r²SCAN gives Sn2Ge3C3 (P3m1, No. 156) a DOS within ~0.2 eV of E_F of 0.112 states/eV per atom.

GGA-PBEsol predicts that AuLi2AsTe4 (P-42m, No. 111) (biaxially strained by -2.4% in the (110) plane, cell otherwise fixed) has a DOS within ~0.2 eV of E_F of 0.351 states/eV per atom, an elastic strain energy of 7.144 meV/atom and a direction-averaged in-plane stress σ_ip (positive for tension) of -1.633 GPa.

PBE+D3(BJ) predicts that BiPTe2 (P3m1) has a bulk elastic modulus of 50 GPa.

r2SCAN+D3(BJ) predicts that Na4BrCl3 (Pm-3m) (+3% biaxial strain in the (001) plane) has an elastic strain energy of 11.69 meV/atom and a direction-averaged in-plane stress σ_ip (positive for tension) of 2.011 GPa.

rev-vdW-DF2 predicts that NiHgO4 (Amm2) has a formation energy of -0.2 eV atom⁻¹.

PET-MAD-S 1.6 (machine-learned potential) gives B2 TiZn (Pm-3m, No. 221) (ε_biax = -1.6% in the (001) plane) a V/N of 15 Å³/atom.

GGA-PBE gives NbW2ReTe8 (Pmm2, No. 25) a calculated band gap of 0.6 eV.

GGA-PBEsol gives SnC2O6 (C2) a V/N of 10 Å³/atom.

revPBE predicts that MnTe (P63/mmc, No. 194) (P = 4 GPa) has an average Fermi velocity of 2.946 10⁵ m/s and a largest atomic spin magnetic moment of 3.308 μ_B. When MnTe (NiAs type, P63/mmc) at ambient pressure is measured, the ordered moment is 5 μB (for Mn).

SevenNet-l3i5 (machine-learned potential) predicts that Sc2InGaO6 (P-6m2, No. 187) (P = 3 GPa) has a V/N of 12 Å³/atom.

MACE-MPA-0 (machine-learned potential) gives AlB4N4P (R3m, No. 160) (ε_biax = +1.5% in the (0001) plane) an elastic strain energy of 5.346 meV/atom and a direction-averaged in-plane stress σ_ip (positive for tension) of 7.193 GPa.

GGA-PBEsol predicts that PbSn (F222, No. 22) has a unit-cell parameter a of 3.205 angstrom, a lattice parameter b of 8.451 angstrom, a lattice constant c of 42.99 angstrom, a density ρ of 9.296 g/cm^3, a mean distance to the closest neighbouring atom of 3.093 angstrom and a min. Pb–1NN distance of 3.100 angstrom.

GGA-PBEsol predicts that SiGe (Cm, No. 8) has a unit-cell parameter a of 17.03 angstrom, a lattice parameter b of 3.923 angstrom, a lattice constant c of 7.842 angstrom, a density ρ of 3.935 g/cm^3, a mean distance to the closest neighbouring atom of 2.385 angstrom and a lattice angle β of the conventional cell of 103.3 degrees.

r²SCAN predicts that Ga5Al3S8 (P3m1, No. 156) (at the lattice parameters of Ga5Al3Se8) has a calculated minimum direct band gap of 1.459 eV.

PET-OMat-S (machine-learned potential) gives GeSn7 (P-43m) (+1.6% uniaxial strain along [110]) an elastic strain energy of 1.312 meV/atom and an applied uniaxial stress (σ > 0 for tension) of 0.785 GPa.

LDA gives Hf3Zr2N5 (R-3m, No. 166) (uniaxially strained by +3% along [010]) a calculated band gap of 0.0 eV.

GGA-PBEsol predicts that MgSn3 (P63/mmc) has an electronic DOS g(E_F) of 0.581 states/eV per atom.

GGA-PBEsol predicts that In3GaN4 (P3m1, No. 156) has a unit-cell parameter a of 3.448 angstrom, a lattice constant c of 11.24 angstrom, a density ρ of 6.748 g/cm^3 and a mean distance to the closest neighbouring atom of 2.072 angstrom.

HSE06@PBE gives Al2Te3 (P61) (at 2 GPa) a calculated band gap of 1.5 eV. In experiments on Al2Te3 (phase not stated) at ambient pressure, the band gap is 2.5 eV.

GGA-PBE predicts that Cs2Al2SO3 (R-3m, No. 166) (ε_biax = +0.75% in the (0001) plane) has an out-of-plane strain normal to (0001) of -0.395 %.

GGA-PBEsol gives VNbO4 (Cm, No. 8) a V/N of 12 Å³/atom.

SevenNet-0 (machine-learned potential) gives Ga4AlAs5 (Imm2, No. 44) (uniaxially strained by -1.5% along [100]) a V/N of 24 Å³/atom.

PET-OMat-S (machine-learned potential) gives rock-salt PbSe (ε_biax = +0.8% in the (001) plane) an elastic strain energy of 1.335 meV/atom and a direction-averaged in-plane stress σ_ip (positive for tension) of 0.879 GPa.

GGA-PBEsol gives HfCrAs4 (Cm, No. 8) a formation energy of -0.4 eV atom⁻¹.